Nb(110) with 4.9 Cl per nm² on its terrace, etch step *NbOCl2 + *Cl → NbOCl3(g) (the Nb is an adatom, and takes Cl from the terrace), 1.23 nm² cell by rev-vdW-DF2//r2SCAN+rVV10 (remark: not checked against measurements; the initial surface has a lower form) -> activation barrier 0.13 eV
reaction Ti(CH3)2(Cp)* → Ti(CH3)2* + (Cp)* on Si-terminated C49-TiSi2(021) (axes a < c < b) by optB88-vdW//rev-vdW-DF2 (remark: this method puts whole depositions too far uphill; a bond is so stretched that an adsorbate may be little more than its pieces) -> reaction energy (each species adsorbed separately) 0.49 eV
gaseous ZnMe(dmae), name: (2-dimethylaminoethoxo)(methyl)zinc by binary-encounter-Bethe (BEB) theory on Hartree-Fock orbitals with an ωB97M-V threshold (remark: not checked against measurements) -> total electron-impact ionization cross section at 70 eV 19.0 Å², total electron-impact ionization cross section at 100 eV 19.0 Å², total electron-impact ionization cross section at 200 eV 15.8 Å², total electron-impact ionization cross section at 500 eV 9.76 Å², total electron-impact ionization cross section at 1000 eV 6.08 Å²
gaseous AlF(NMe2)2 by RPBE//r2SCAN+rVV10 (remark: only r2SCAN+rVV10 has a lab check's verdict) -> dimerisation energy (per dimer, negative if bound) -1.69 eV
otherwise clean Si(001)-(2×1) with rebonded SB step edges, reaction CH3* + H* → CH4(g) (recombinative desorption) at two neighbouring rebonded atoms at a step's foot (Si-CH3 and Ge-H), lateral cell area of 4.73 nm² by HSE06-D3(BJ)//r2SCAN+rVV10 (remark: r2SCAN+rVV10 missed its lab check on barriers; its electronic state is in doubt; other bonds change too; the steps were kept buckled, though a level form with spins is lower in some methods) -> reverse barrier (from the adsorbed products) 1.39 eV
gaseous RhI(CO)3, name: tricarbonyliodorhodium by ωB97X-D3(BJ) -> Hirshfeld charge on the Rh atom 0.16 e, Hirshfeld charge on the I atom -0.24 e, least positive Hirshfeld charge on one carbonyl ligand -0.01 e, most positive Hirshfeld charge on one carbonyl ligand 0.05 e
α-cristobalite SiO2(101) with 4.9 F per nm², recoil ejection of O from the surface, kick 50° from the outward normal at a random open azimuth to the O atom, which has 2 O-Si bonds to the surface and lies 1.42 Å below the highest atom, 1.63 nm² cell at 0 K, one trajectory after a recoil of 14.05 eV by r2SCAN molecular dynamics -> rise of the O (at 6.75 fs) 0.54 Å, rise of the O (at 14.6 fs) 1.04 Å, rise of the O (at 27.37 fs) 1.54 Å, rise of the O (at 48.18 fs) 2.02 Å, rise of the O (at 79.83 fs) 2.51 Å, rise of the O (at 109.83 fs) 3.01 Å
amorphous In-Ga-Zn oxide (In:Ga:Zn = 1:3:6), Zn atom (bonded to 4 O at 1.98 to 2.09 Å), defect-free, quenched sample 2 by HSE06 on r2SCAN geometries (remark: such values missed their lab check; a learned potential made the glass) -> quadrupole coupling C_Q of ⁶⁷Zn 28.4 MHz
Na$_2$In intermetallic (C222$_1$, no. 20), r2SCAN-optimized geometry with lattice parameters a < c < b by r2SCAN + Boltzmann transport with a constant mean free path (remark: this method missed its lab check; its Fermi surface is small, so slight doping could change this greatly) -> ordinary weak-field Hall coefficient at 295 K (negative if electron-like) (field along a) -87.1 ×10⁻¹⁰ m³/C, ordinary weak-field Hall coefficient at 295 K (negative if electron-like) (field along b) -213 ×10⁻¹⁰ m³/C, ordinary weak-field Hall coefficient at 295 K (negative if electron-like) (field along c) -351 ×10⁻¹⁰ m³/C, ordinary weak-field Hall coefficient at 295 K (negative if electron-like) (averaged over directions) -217 ×10⁻¹⁰ m³/C
near-interfacial V_O defect with one F atom added, a-HfO$_2$ on a-In$_3$GaZn$_2$O$_8$, at a depth of 2.0 Å in amorphous HfO$_2$ from interface 1 by r2SCAN (remark: one site in one model; a lower structure may be missing; not checked against measurements) -> binding energy (positive if bound) relative to interstitial F 5.7 Å into the amorphous HfO2 (Fermi level at the VBM of amorphous In3GaZn2O8) 0.35 eV, binding energy (positive if bound) relative to interstitial F 5.7 Å into the amorphous HfO2 (Fermi level at mid-gap of amorphous In3GaZn2O8) 0.35 eV, binding energy (positive if bound) relative to interstitial F 5.7 Å into the amorphous HfO2 (Fermi level at the CBM of amorphous In3GaZn2O8) 0.35 eV
Ru (P6$_3$/mmc, no. 194), P_Ru at the (10$\bar{1}$1) CTB by r2SCAN -> Bader charge of P (on the tighter site in the fault plane) -0.37 e, distance from P to its nearest atom (on the tighter site in the fault plane) 2.45 Å, Bader charge of P (far from the fault) -0.38 e, distance from P to its nearest atom (far from the fault) 2.613 Å, relaxation volume (far from the fault) -1.3 Å³
interstitial O near the interface of amorphous Al2O3 on amorphous InGa3Zn2O8, 2.9 Å into the amorphous Al2O3 from interface 2, bonded to 4 Al at charge +2, bonded to 3 Al at charge -2 by HSE06 (remark: one site in one model; a metastable level; the glass itself may hold the carrier; this method missed its lab check) -> transition level above valence band of amorphous Al2O3 (0/-1) 1.77 eV, transition level below conduction band of amorphous Al2O3 (0/-1) 3.67 eV, transition level above valence band of amorphous InGa3Zn2O8 (-1/-2) 1.86 eV, transition level below conduction band of amorphous InGa3Zn2O8 (-1/-2) 1.00 eV, transition level above valence band of amorphous Al2O3 (-1/-2) 1.54 eV, transition level below conduction band of amorphous Al2O3 (-1/-2) 3.90 eV
low-density a-InGaZnO$_4$ (ρ = 5.53 g/cm³), Ga atom (bonded to 5 O; to 4 O without the defect; 2.46 Å from the defect) at interstitial H (charge -1; as a hydroxyl; nearest metals Zn at 2.4 Å, Ga at 2.4 Å, Ga at 2.5 Å, Ga at 2.6 Å and In at 2.7 Å) by r2SCAN (remark: such values missed their lab check; a learned potential made the glass; metals trap two of the electrons, and in HSE06 such forms are almost never as stable as charge +1; includes a lasting rearrangement of the glass) -> quadrupole coupling C_Q of ⁷¹Ga 15.0 MHz, field-gradient asymmetry η 0.62
monoclinic HfO$_2$ (P2$_1$/c, no. 14), gold at the hafnium position, charge +2, spin 1/2, about C1 symmetry, nucleus: O with 4 Hf at 2.15 to 2.24 Å, 2.52 Å from the atom with the most spin by HSE06 -> isotropic ¹⁷O hyperfine coupling a -6.08 MHz, axial ¹⁷O hyperfine coupling b (A∥ = a + 2b) -4.97 MHz, quadrupole coupling eQVzz/h of ¹⁷O -0.59 MHz, field-gradient asymmetry η 0.85, net spin on the atom (in its Voronoi cell) 0.025 electrons, net s spin on the atom (in its PAW sphere) 0.001 electrons
Si (Fd$\bar{3}$m, no. 227), K interstitial at the 30° Shockley partial dislocation, Burgers vector 1/6⟨112⟩, line along ⟨110⟩, glide plane (111), core structure: glide set, with its core atoms paired along the line, one defect per 15.4 Å of line by HSE06 on r2SCAN geometries (remark: the same calculation in r2SCAN missed its lab check) -> binding energy to the dislocation (positive if they attract, charge +1) 3.73 eV
CO on fluorinated cubic bixbyite Y$_2$O$_3$(111) with F_br at 3.1 nm⁻², intact molecule, surface coverage 0.52 nm^-2 by r2SCAN+rVV10 -> shortest bond from adsorbate C to surface Y 2.75 Å, largest change in C-O bond length on adsorption -0.003 Å